Computed values

| Compound | Symmetry | Case | lab value | Theory | Remark | ΔEf [eV atom⁻¹] |
|---|---|---|---|---|---|---|
| Al5ZnHf6 | Cmmm, #65 | - | - | PET-OMat-S (machine-learned potential) | - | -0.32 |
| TlGeTe3 | P-31m, #162 | - | - | DFT (LDA) | doubtful: it includes the strain energy of another functional's geometry | -0.01 |
| Cd4SSeTe2 | C2/m | - | - | DFT-PBEsol | - | -0.35 |
| Hg6S5Te | C2, #5 | - | - | PET-OMat-S+D3(BJ) (machine-learned potential) | - | -0.17 |
| SnWSeS3 | - | atomically thin sheet | - | r2SCAN+rVV10 | - | -0.30 |
| MoAu3 | Pmmn | - | - | DFT (LDA) | doubtful: it includes the strain energy of another functional's geometry | 0.30 |
| Yb3Ag2HgGe3 | Ima2 | - | - | MS-PBEl | doubtful: it includes the strain energy of another functional's geometry | -0.59 |
| MnSnGe | I4mm | - | - | WC | - | 0.13 |
| Hg8Ge | I4/mmm | - | - | vdW-DF3-opt1 | - | 0.09 |
| In3AuNd | I4mm, #107 | - | - | mBEEF | doubtful: it includes the strain energy of another functional's geometry | -0.61 |
| GeHf4S7Se3 | P3m1, #156 | - | - | PET-OMAD-S (machine-learned potential) | doubtful: it includes the strain energy of another functional's geometry | -1.26 |
| Cu6Si2O7 | C2/m | - | - | r2SCAN+rVV10 | doubtful: it includes the strain energy of another functional's geometry | -1.36 |
| CuPt3Co3 | Cm, #8 | - | - | DFT-PBEsol | - | -0.02 |
| In4Fe | Im-3m, #229 | - | - | TPSS | - | 0.11 |
| PbCdLi2O4 | Imma, #74 | Imma ordering, 46% unlike pairs | - | DFT-r2SCAN | - | -1.49 |
| VAu | P4/mmm | - | - | WC | - | 0.04 |
| IBr3 | P-1, #2 | - | - | rev-vdW-DF2 | - | -0.40 |
| Cu2PtCo3 | Amm2, #38 | - | - | DFT-HSE06 | doubtful: it includes the strain energy of another functional's geometry | -0.11 |
| Pd7Fe2 | Fmmm, #69 | FM | - | DFT-PBEsol | - | -0.08 |
| Na2O | P-3m1 | - | Na2O (Fm-3m): formation enthalpy -414.22 kJ/mol (298.15 K) | MACE-MPA-0 (machine-learned potential) | - | -1.18 |
| In3ZnAsTe4 | P1, #1 | P1 ordering, 44% unlike pairs | - | DFT-HSE06 | - | -0.47 |
| WTiMo2S8 | Imm2 | - | - | rev-vdW-DF2 | - | -1.06 |
| RuSiO4 | Cmmm | - | - | DFT-PBEsol | - | -1.82 |
| Lu2CuO4 | I4/mmm | - | - | MACE-MPA-0 (machine-learned potential) | - | -2.87 |